First-principles data

We ran r2SCAN on KHf2Sb2O [P4/mbm] and found that its net magnetic moment μ is 0.00 μB/atom.
When LaYPb6 [Fm-3m] is calculated with r2SCAN, the net magnetic moment μ is 0.00 μB/atom.
When ZrCoAl2 [Cmcm] is calculated with r2SCAN, the net magnetic moment μ is 0.00 μB/atom.
When LiNi3W4O16 [P-1] is calculated with r2SCAN+U, the net magnetic moment μ is 0.21 μB/atom.
When FeTi3TaO10 [Imma] is calculated with r2SCAN+U, the net magnetic moment μ is 0.00 μB/atom.
When NaSr3SbO6 [C2] is calculated with r2SCAN, the net magnetic moment μ is 0.00 μB/atom.
We ran r2SCAN on CrTa12O33 [C2] and found that its net magnetic moment μ is 0.00 μB/atom.
When MgRh2Si [Fm-3m] is calculated with r2SCAN+rVV10, the net magnetic moment μ is 0.00 μB/atom.
When CsW6O16F5 [P1] is calculated with HSE06+D3, the net magnetic moment μ is 0.00 μB/atom.
We ran r2SCAN on TaNiAs [Pnma] and found that its net magnetic moment μ is 0.00 μB/atom.
We ran r2SCAN on RbBa4Nb13O22 [P4/nmm] and found that its net magnetic moment μ is 0.00 μB/atom.
When HgAl2Se2 [P-3m1] is calculated with r2SCAN+rVV10, the net magnetic moment μ is 0.00 μB/atom.
When Y16PdGa15O48 [P-1] is calculated with r2SCANh (remark: the magnetic order is undecided), the net magnetic moment μ is 0.01 μB/atom.
When PtTi8As4Te8 [R-3m] is calculated with r2SCAN, the net magnetic moment μ is 0.00 μB/atom.
We ran r2SCAN on Lu6Y6Ni2CuGa3Ge6 [Pm] (remark: the magnetic order is undecided) and found that its net magnetic moment μ is 0.05 μB/atom.
When CaSc7In8Te16 [P-1] is calculated with r2SCAN+rVV10, the net magnetic moment μ is 0.00 μB/atom.
When Cu5CoAs2Se4 [P-6m2] is calculated with r2SCAN (remark: the magnetic order is undecided), the net magnetic moment μ is 0.22 μB/atom.
We ran HSE06 on NaLuSiO4 [Pnma] and found that its net magnetic moment μ is 0.00 μB/atom.
When Li7Ag2As3 [P6_3cm] is calculated with r2SCAN+rVV10, the net magnetic moment μ is 0.00 μB/atom.
When Mn2Pt5Cd3 [P4/mmm] is calculated with r2SCAN, the net magnetic moment μ is 0.00 μB/atom.
We ran r2SCAN on RbIrGe [P4/nmm] and found that its net magnetic moment μ is 0.00 μB/atom.
When Ag6Be3Sn2MoTe11Cl [Cm] is calculated with r2SCAN+rVV10 (remark: the magnetic order is undecided), the net magnetic moment μ is 0.12 μB/atom.
When Rb2Ba3Au18 [R-3m] is calculated with r2SCAN+rVV10, the net magnetic moment μ is 0.00 μB/atom.
We ran r2SCAN+rVV10 on Cs2MoS4 [Pnma] and found that its net magnetic moment μ is 0.00 μB/atom.
We ran r2SCAN on Cu2Au9Be [Cmcm] and found that its net magnetic moment μ is 0.00 μB/atom.
We ran r2SCAN on Mg3Zr4Si2 [Amm2] and found that its net magnetic moment μ is 0.00 μB/atom.
When LiZnAsS4 [I-4] is calculated with r2SCAN+rVV10, the net magnetic moment μ is 0.00 μB/atom.
When ordered Cu3Sb0.25As0.75 [R3c] is calculated with r2SCAN, the net magnetic moment μ is 0.00 μB/atom.
We ran r2SCAN+U on MgCoHfO4 [P4122] and found that its net magnetic moment μ is 0.00 μB/atom.
When BiSe [R3m] is calculated with r2SCAN+D4, the net magnetic moment μ is 0.00 μB/atom.
We ran r2SCAN+U on Sr4TiGeV2O12 [P4/mmm] and found that its net magnetic moment μ is 0.00 μB/atom.
When KGd3O2NI3 [C2/m] is calculated with r2SCAN+rVV10, the net magnetic moment μ is 0.00 μB/atom.